According to r2SCAN+rVV10 shifted to the HSE06 gap, C12H32CuF2N4O4 [P-1] has a refractive index at 589 nm (at 56° from b) of 1.57, a refractive index at 589 nm (at 34° from a) of 1.58 and a refractive index at 589 nm (nearly perpendicular to the ab plane) of 1.61.
At the r2SCAN+rVV10 shifted to the HSE06 gap level, BaAgSb [I41md] shows a refractive index at 589 nm (across c) of 5.05 and a refractive index at 589 nm (along c) of 4.92.
According to r2SCAN shifted to the HSE06 gap, La4MgSi3O13 [P63] has a refractive index at 589 nm (across c) of 1.87 and a refractive index at 589 nm (along c) of 1.85.
According to r2SCAN shifted to the HSE06 gap, 2H delafossite copper aluminum oxide has a refractive index at 589 nm (across c) of 2.36 and a refractive index at 589 nm (along c) of 1.99.